According to DFT-LDA, a two-dimensional structure of Ti2S2Se [P-3m1] (2 layers) (remark: doubtful) has a density of states within about 0.2 eV of the Fermi level of 0.684 states/eV per atom. At the DFT (PBE) level, the TiNbN2(11-20) surface [P3m1] (9.6 Å film) shows a density of states within about 0.2 eV of the Fermi level of 0.544 states/eV per atom. According to optB88-vdW, the HfZr2Ti3N6(100) surface [C2/m] (9.3 Å film) has a density of states within about 0.2 eV of the Fermi level of 0.385 states/eV per atom. At the DFT (PBEsol) level, a (001) film of Au2Al (about 9 Å thick) shows a density of states within about 0.2 eV of the Fermi level of 0.312 states/eV per atom. According to DFT (PBE), NbWS4 [Cm] has a density of states within about 0.2 eV of the Fermi level of 0.447 states/eV per atom. According to DFT (PBE), the Pd2Ni3(001) surface [C2/m] (5.5 Å film) has a density of states within about 0.2 eV of the Fermi level of 1.398 states/eV per atom, a spin polarisation near the Fermi level of -73.96 % and a largest spin moment on one atom of 0.875 μB. According to RPBE+D3, the Lu2Al2GeSi(100) surface [Imm2] (5.9 Å film) (remark: doubtful: the cell's symmetry or starting geometry may have kept it from a lower structure) has a density of states within about 0.2 eV of the Fermi level of 0.682 states/eV per atom. At the DFT (PBE) level, the (001) surface of AgFeAs [P4/nmm] (12.0 Å film) (remark: doubtful) shows a density of states within about 0.2 eV of the Fermi level of 0.490 states/eV per atom. At the DFT (PBE) level, the LaIrSi3(100) surface [I4mm] (4.3 Å film) shows a density of states within about 0.2 eV of the Fermi level of 0.657 states/eV per atom. According to DFT (PBEsol), the (11-20) surface of Nb3VN4 [P-6m2] (5.8 Å film) has a density of states within about 0.2 eV of the Fermi level of 0.719 states/eV per atom. At the DFT (PBE) level, a (100)-oriented film of ZrTiSi2 (about 8 Å thick (on the ordered crystal's own axes)) shows a density of states within about 0.2 eV of the Fermi level of 0.598 states/eV per atom. According to DFT (PBE), the ZrTa2C3(001) surface [Immm] (14.5 Å film) has a density of states within about 0.2 eV of the Fermi level of 0.308 states/eV per atom.